Formula, Space group, Method, Polycrystalline shear wave velocity [km/s], Elastic-constant Debye temperature TD [K]
hexagonal zirconium iron antimonide ZrFeSb, "P6_3mc, hexagonal", PBEsol, 2.813, 358.2
triclinic Sr8SiGe3O16, "P1, triclinic", rigid-ion Morse (force field), 2.627, 351.7